Simulation summary

With rev-vdW-DF2 on r2SCAN+rVV10 geometries, we obtain for the reaction Si-N + H2S → Si-SH + H-N of one molecule with one Si-N bond in non-crystalline Si$_{3}$N$_{4}$ (for one representative 1.65 Å Si–N bond, attacked Si coordinated by 4 N, leaving N by 2 Si, Si–N–Si angle 129°) (remark: not checked against measurements; a learned potential made the glass) an energy of the molecule beside the bond before it reacts (relative to the free gas and the empty glass) of 3.84 eV.

Calculations on Ni(CH2CHCH2)Cp + BH$_{3}$ → NiHCp + BH$_{2}$CH$_{2}$CHCH$_{2}$ (ligand exchange, gas phase) with collision-limit rate theory on CCSD(T)//ωB97X-D3(BJ) (remark: not checked against measurements; no saddle was found, and the real rate may be far lower; a large T1 diagnostic; needs a change of spin, so may be far slower) yield a log10 of an upper bound on the rate constant in cm³ molecule⁻¹ s⁻¹ (100 °C, triplet path, high-pressure limit) of -27.1, a log10 of an upper bound on the rate constant in cm³ molecule⁻¹ s⁻¹ (200 °C, triplet path, high-pressure limit) of -22.6, a log10 of an upper bound on the rate constant in cm³ molecule⁻¹ s⁻¹ (300 °C, triplet path, high-pressure limit) of -19.7 and a log10 of an upper bound on the rate constant in cm³ molecule⁻¹ s⁻¹ (400 °C, triplet path, high-pressure limit) of -17.6.

With HSE06 on r2SCAN+rVV10 geometries, we obtain for polar orthorhombic (Pca21) ZrO$_{2}$ with Ca on 3.12% of the cation sites and compensating vacancies on 1.56% of the O sites (epitaxially strained to the (111) plane of the polar phase at -3% biaxial strain, in its own lowest-energy orientation, single Zr$_{31}$CaO$_{63}$ SQS) (remark: not checked against measurements) a highest filled level relative to the polar Pca21 film's (aligned at the anions) of 0.00 eV and a lowest empty level relative to the polar Pca21 film's (aligned at the anions) of -0.02 eV.

With HSE06 hybrid DFT, we obtain for the $\mathrm{Va_{Ga}}$-$\mathrm{Al_{Ga}}$ complex in InGaZnO$_{4}$ (P2/m, monoclinic) (Ga and Zn ordered in rows, charge -2, spin 1/2, about Cs symmetry, nucleus: O with 1 Al at 1.83 Å and 2 Zn at 2.08 Å, with the most spin) a net p spin on the atom (in its PAW sphere) of 0.640 electrons.